high quartz (SiO$_2$), +1.5% biaxial strain in the (10-10) plane by BKS (force field) => ΔE vs. the undeformed cell 4.491 meV atom⁻¹, average in-plane normal stress (+ tensile, − compressive) 3.478 GPa
LiHgP (F$\bar{4}$3m, #216), +1% biaxial strain in the (111) plane by DFT-LDA => ΔE vs. the undeformed cell 1.442 meV atom⁻¹, average in-plane normal stress (+ tensile, − compressive) 1.319 GPa